{"compound": "Sr2HfZrO6", "space_group": "I4/m", "method": "HSE", "computed bandgap energy [eV]": 5.51}
{"compound": "SiGe", "space_group": "Imm2", "method": "GGA-PBEsol", "lattice parameter along the a axis [angstrom]": 3.933, "b lattice parameter [angstrom]": 3.937, "length of lattice vector c [angstrom]": 27.71}
{"compound": "HfGe3O8", "space_group": "Cmmm", "system": "N_O (site 1 of 3), N doping level: 12.5%", "method": "GGA-PBE", "total spin moment per cell [μ_B]": 1, "highest spin moment of any atom [μ_B]": 0.330}
{"compound": "SnBiSbTe4", "space_group": "R3m", "system": "sheet, 1 layer", "method": "rev-vdW-DF2", "formation energy [eV per atom]": -0.17}
{"compound": "CaCo2As2", "space_group": "I4/mmm", "system": "(101) face, film 3.7 angstroms in thickness", "method": "r²SCAN", "remark": "doubtful", "workfunction [eV]": 4.69}
{"compound": "LiMgAs", "space_group": "F-43m", "method": "GGA-PBEsol", "mean atomic volume [Å3/atom]": 19.4}
{"compound": "TiMoN", "space_group": "Imma", "system": "(110) face, film 5.9 angstroms in thickness", "method": "GGA-PBEsol", "average nearest-neighbour interatomic distance [angstrom]": 1.963, "separation of the film's two opposite outermost atomic planes [angstrom]": 4.509, "closest atom–atom distance [angstrom]": 1.858}
{"compound": "Rh2Co3CuNi2", "space_group": "Fmm2", "method": "GGA-PBE", "mean atomic volume [Å3/atom]": 12.1}
{"compound": "CaFeP2O7", "space_group": "P-1", "system": "Va_O× (site 7 of 7), pure-element reservoirs, 44-atom supercell", "method": "r²SCAN", "remark": "doubtful: it includes the strain energy of another functional's geometry", "defect formation enthalpy ΔH_f [eV]": 4.78}
{"compound": "hexagonal indium nitride", "system": "(11-20) face, film 3.5 angstroms in thickness", "method": "HSE", "VBM depth below vacuum [eV]": 6.07}
{"compound": "lithium bismuthate (LiBiO3)", "space_group": "R-3c", "system": "(11-20) face, film 5.4 angstroms in thickness", "method": "GGA-PBE", "computed direct band gap [eV]": 0.505, "experiment": "bulk LiBiO3 (Pccn): optical gap = 1.7 eV (diffuse reflectance)"}
{"compound": "Pt5Cu3Al2", "space_group": "C2/m", "system": "Zn_Pt (next to 2 Al, 4 Cu and 6 Pt), Zn doping level: 20%", "method": "GGA-PBEsol", "lattice parameter along the a axis [angstrom]": 4.837, "b lattice parameter [angstrom]": 13.62, "length of lattice vector c [angstrom]": 4.526, "mean distance between the dopant and its 12 nearest neighbours [angstrom]": 2.676, "ΔV/V (per-atom volumes) [%]": -0.846}
{"compound": "cubic strontium disilicide", "system": "(001) face, film 8.1 angstroms in thickness", "method": "GGA-PBEsol", "surface energy [J/m2]": 0.96}
{"compound": "MnNi4", "space_group": "I4/mmm", "system": "(110) surface, 3.4 Å film", "method": "GGA-PBEsol", "remark": "doubtful", "computed bandgap energy [eV]": 0.00}
{"compound": "CaHfCd6", "space_group": "P4/mmm", "system": "Va_Hf×, pure-element reservoirs, 32-atom supercell", "method": "PET-OMat-S (machine-learned potential)", "defect formation enthalpy ΔH_f [eV]": 0.50}
{"compound": "aluminum monoxycarbide (Al2CO)", "space_group": "Ima2", "system": "(100) face, film 7.9 angstroms in thickness", "method": "DFT-LDA", "remark": "doubtful: it includes the strain energy of another functional's geometry", "surface energy [J/m2]": 1.74}
{"compound": "HZO (HfZrO4)", "space_group": "P-4m2", "system": "Zr_Hf×, pure-element reservoirs, 24-atom supercell", "method": "GGA-PBEsol", "remark": "doubtful", "defect formation enthalpy ΔH_f [eV]": -0.02}
{"compound": "LaAlO3", "space_group": "I4/mcm", "method": "GGA-PBE", "lattice parameter along the a axis [angstrom]": 5.387, "length of lattice vector c [angstrom]": 7.672, "ρ_calc [g/cc]": 6.381, "average nearest-neighbour interatomic distance [angstrom]": 2.042, "closest atom–atom distance [angstrom]": 1.918, "experiment": "LaAlO3 (rhombohedral perovskite, R-3c): density = 6.51 g/cm³"}
{"compound": "Ti2SiGe", "space_group": "C2/m", "system": "(100) face, film 11.1 angstroms in thickness", "method": "GGA-PBE", "surface energy [J/m2]": 1.02}
{"compound": "GaScN2", "space_group": "R3m", "system": "(11-20) face, film 5.0 angstroms in thickness", "method": "GGA-PBE", "remark": "doubtful: it includes the strain energy of another functional's geometry", "surface energy [J/m2]": 1.43}
{"compound": "ZrPtGe2", "space_group": "Pmn2_1", "system": "(100) face, film 6.2 angstroms in thickness", "method": "GGA-PBE", "average nearest-neighbour interatomic distance [angstrom]": 2.657, "separation of the film's two opposite outermost atomic planes [angstrom]": 4.581, "closest atom–atom distance [angstrom]": 2.576}
{"compound": "HfTaSe4", "space_group": "C2/m", "method": "DFT-LDA", "mean density of states in a window of roughly ±0.2 eV centred on E_F [states/eV per atom]": 0.357}
{"compound": "MgAgN", "space_group": "Pnma", "system": "(010) surface, 3.6 Å film", "method": "vdW-DF-C09", "remark": "doubtful: it includes the strain energy of another functional's geometry", "surface energy [J/m2]": 1.24}
{"compound": "SnGe3Se2Te2", "space_group": "Cm", "system": "(010) surface, 10.3 Å film", "method": "HSE06@PBE", "VBM depth below vacuum [eV]": 4.79}